{"compound": "Ti2GaGe3", "space_group": "Amm2", "method": "r2SCAN with the coupling to phonons", "electronic specific heat coefficient γ calculated with r2SCAN [mJ/(mol K²)]": 5.44}
{"compound": "Rb2CdO2", "space_group": "Pbcn", "method": "r2SCAN+rVV10", "G [GPa]": 14, "Young's modulus (Y) [GPa]": 38}
{"compound": "Li2SnS3", "space_group": "C2/c", "method": "DFT (r2SCAN)", "formation enthalpy [eV/atom]": -1.0}
{"compound": "SrCu2Sn2", "space_group": "C2/m", "method": "r2SCAN+rVV10", "average volume per atom [Å³ per atom]": 22}
{"compound": "Mg4Ag3", "space_group": "I4/mmm", "method": "DFT (r2SCAN)", "electrical resistivity of a square nanowire 8 nm wide at 300 K (r2SCAN, with any SOC correction) [μΩ·cm]": 14.1, "Drude relaxation time at 300 K (r2SCAN, with any spin-orbit correction) [fs]": 18.5, "phonon-limited resistivity at 77 K from the Ziman formula (r2SCAN, including any spin-orbit correction) [μΩ·cm]": 0.83, "plasma energy ħω_p calculated with r2SCAN, including any SOC shift [eV]": 7.74, "temperature coefficient of the phonon-limited resistivity at 300 K (r2SCAN, with any spin-orbit correction) [% per K]": 0.355, "ρ_max/ρ_min over crystal directions": 1.05}
{"compound": "MgNbPd6", "space_group": "P4/mmm", "method": "r2SCAN, from the optical spectrum", "Drude plasma frequency [eV]": 3.46}
{"compound": "NaCa3RuO6", "space_group": "R-3c", "method": "hybrid DFT (HSE06)", "optical birefringence at a wavelength of 193 nm based on the HSE06 electronic structure": 0.092, "index of refraction at λ = 193 nm (HSE06)": 2.34}
{"compound": "RbK2Au3P2", "space_group": "R-3m", "method": "r2SCAN's bands fitted to HSE06's (with spin-orbit coupling)", "input bandgap (HSE06+SOC) [eV]": 1.42}
{"compound": "Na2NdP5O15 (010)", "space_group": "Cc", "method": "DFT (r2SCAN)", "surface energy [J/m^2]": 0.8}
{"compound": "SrLa2O4", "space_group": "Fd-3m", "method": "Boltzmann equation in the hybrid HSE06", "coherence fraction κC/κL at 300 K (HSE06, BTE) [%]": 4.54, "highest-to-lowest directional ratio of lattice thermal conductivity κl at 300 K obtained by solving the BTE with HSE06": 1.00, "κL along the lowest-κL direction (HSE06, 300 K) [W/m·K]": 7.80, "average phonon linewidth-to-frequency ratio at 300 K from the Boltzmann transport equation with HSE06 [%]": 2.87, "average lattice thermal conductivity at 300 K from the Boltzmann transport equation (HSE06) [W/m·K]": 7.82}
{"compound": "Sr2ZnAl3", "space_group": "Cm", "method": "DFT (r2SCAN)", "average volume per atom [Å³ per atom]": 25}
{"compound": "LaScSi3", "space_group": "Cmcm", "method": "DFT (r2SCAN)", "net spin moment [μ_B/atom]": 0.0}